First-principles data

crystal & space group & theory & density of electronic states g(E) within roughly 0.2 eV on either side of the Fermi level [states/eV per atom] \\
\hline
Pd2 Se1 & P63/mmc & optB88-vdW & 0.573 \\
Nb5 Ti2 & C2/m & HSEsol+SOC & 1.157 \\
S1 Te1 Ti1 & Aem2 & LDA & 0.524 \\
Ag1 Pd2 Sr2 & Immm & HISS & 0.262 \\